RPBE ΔSCF on r2SCAN+rVV10 geometries predicts that a surface Mo atom (bonded to 10 Mo, and to Ni and C of the adsorbate; 0.1 Å above the adsorbate-free surface's top heavy atom) beside reacted NiCp2 (split into C10H9Ni (on Mo) and H (on Mo)) on clean (110) surface of molybdenum (0.89 nm⁻² coverage) (remark: its lab check passed, but had no case like this; other products may be lower) has a Mo 3d5/2 binding energy (referenced to the Fermi level, calibrated to one measured line) of 227.83 eV and a Mo 3d5/2 binding energy shift relative to the substrate peak of -0.07 eV.